Computed values

With DFT-PBE, we obtain for Sc₂InN₃(010) in Immm, no. 71 (film 4.6 angstroms in thickness) an electron affinity of 2.65 eV.
With PW91, we obtain for the (11-20) surface of BiP in R3m (12.2 Å film) an electron affinity of 4.34 eV.
With PBE+D3, we obtain for the (11-20) surface of In4AlPAs4 in R3m (4.3 Å film) an electron affinity of 3.41 eV.
With DFT-r2SCAN, we obtain for ordered Ga₀.₅Al₀.₅N(010) in Pmc2₁, no. 26 (film 11.0 angstroms in thickness) an electron affinity of 3.47 eV.
With DFT-PBEsol, we obtain for the (110) surface of Mn2V2O7 in C2/m (5.0 Å film) an electron affinity of 4.89 eV. Experimentally, Mn2V2O7 (phase not stated) has an electron affinity of 3.9 eV (film, n-type, undoped, UPS and optical gap).
Calculations on the (11-20) surface of BiSb in R3m (13.3 Å film) with HSEsol yield an electron affinity of 4.30 eV.
Calculations on the (110) surface of SiO2 in I-4 (18.8 Å film) with PBE+D3 yield an electron affinity of 4.23 eV. Experimentally, SiO2 (amorphous) has an electron affinity of 0.9 eV (300 K, approximate).
Calculations on Zn₃S₂Se(112̄0) in P3m1, no. 156 (film 7.7 angstroms in thickness) with DFT-PBEsol yield an electron affinity of 3.67 eV.
With PBEsol+D3, we obtain for a two-dimensional (2D) nanosheet of InTe in P6₃/mmc, no. 194 (layer number N = 1) an electron affinity of 3.70 eV.
With DFT-r2SCAN, we obtain for the (10-10) surface of BaCl2 in P-62m (20.7 Å film) an electron affinity of 2.01 eV.
Calculations on a sheet of PbSe in Cmcm (4 layers) with rev-vdW-DF2 yield an electron affinity of 3.72 eV. As measured, PbSe (Fm-3m) has an electron affinity of 4.2 eV.
Calculations on a sheet of BiSbI6 in P312 (1 layer) with HSE06@PBE yield an electron affinity of 3.69 eV.